We ran r2SCAN+rVV10 on the etch step (*O)SiF3 + HF(g) + H2O(g) → *OH + H2O(g) + SiF4(g) (HF breaking the last Si-O back bond, with H2O as the proton's relay; once the site has reacted with 1 HF) on amorphous SiO2 with 4.1 F per nm² (at the Si that starts bonded to F at 1.56, F at 1.57, F at 1.57 and O at 1.61 Å, whose 1.61 Å bond breaks, 1.45 nm² cell) (remark: one patch of a glass that a learned potential made; one site of one small amorphous model; the saddle may be that of another motion; the surface is metastable, as it has a lower form; charges from the smooth valence density) and found that its Bader charge on the reacting Si in the TS is 3.30 e and its Bader charge on the reacting F in the TS is -0.84 e.